Computed values

We ran PBE0-D3(BJ)//ωB97X-D3(BJ) on the dissociation of PO(OH) into P(OH) and O in the gas phase (remark: not checked against measurements) and found that its bond dissociation energy (BDE) at 0 K is 6.84 eV.
When the gas-phase dissociation SiF3(NMe2) → SiF2(NMe2) + F is calculated with r²SCAN-D4//ωB97X-D3(BJ) (remark: not checked against measurements), the bond dissociation energy (BDE) at 0 K is 6.78 eV.
When the gas-phase dissociation Mo(acac)2 → Mo(acac) + acac (acac: acetylacetonato) is calculated with r²SCAN-D4//ωB97X-D3(BJ) (remark: not checked against measurements; a ground state's spin is unsure), the bond dissociation energy (BDE) at 0 K is 5.43 eV.
When the dissociation of VBr4 into VBr3 and Br in the gas phase is calculated with PBE0-D3(BJ)//ωB97X-D3(BJ) (remark: not checked against measurements), the bond dissociation energy (BDE) at 0 K is 2.43 eV.